Computed values

GGA-PBEsol gives Ag3 Pt1 (space group P4/mmm) a resistivity times mean free path, ρλ (in the basal plane) of 7.950 10⁻¹⁶ Ω m² and a resistivity times mean free path, ρλ (along c) of 12.65 10⁻¹⁶ Ω m².
GGA-PBEsol gives delta-AuSn (space group P6₃/mmc) a resistivity times mean free path, ρλ (in the basal plane) of 10.34 10⁻¹⁶ Ω m² and a resistivity times mean free path, ρλ (along c) of 11.99 10⁻¹⁶ Ω m².
GGA-PBEsol predicts that Nb2 P3 (space group P6̄m2) has a resistivity times mean free path, ρλ (in the basal plane) of 21.48 10⁻¹⁶ Ω m², a Poisson's ratio (Hill average) of 0.273, a longitudinal speed of sound in a polycrystal of 6.885 km/s, a transverse speed of sound in a polycrystal of 3.845 km/s and an elastic Debye temperature of 501.7 K.
BEEF-vdW predicts that Cd1 Pd1 Y2 (space group P4/mmm) has a resistivity times mean free path, ρλ (in the basal plane) of 13.92 10⁻¹⁶ Ω m² and a resistivity times mean free path, ρλ (along c) of 16.72 10⁻¹⁶ Ω m².
r²SCAN predicts that Hf1 Li1 Ni1 (space group I4mm) has a resistivity times mean free path, ρλ (in the basal plane) of 14.89 10⁻¹⁶ Ω m² and a resistivity times mean free path, ρλ (along c) of 19.50 10⁻¹⁶ Ω m².
GGA-PBEsol gives Ir1 Rh1 (space group R3̄m) a resistivity times mean free path, ρλ (in the basal plane) of 3.501 10⁻¹⁶ Ω m² and a resistivity times mean free path, ρλ (along c) of 3.819 10⁻¹⁶ Ω m².
GGA-PBEsol gives Ba1 Cd1 Ga1 Mg2 (space group I4mm) a resistivity times mean free path, ρλ (in the basal plane) of 17.94 10⁻¹⁶ Ω m², a resistivity times mean free path, ρλ (along c) of 15.74 10⁻¹⁶ Ω m², a Poisson's ratio (Hill average) of 0.281, a longitudinal speed of sound in a polycrystal of 3.718 km/s, a transverse speed of sound in a polycrystal of 2.052 km/s and an elastic Debye temperature of 227.8 K.
r²SCAN predicts that Hf2GaN (space group R3m) (at 2.5 GPa) has a resistivity times mean free path, ρλ (in the basal plane) of 13.52 10⁻¹⁶ Ω m² and a resistivity times mean free path, ρλ (along c) of 23.38 10⁻¹⁶ Ω m².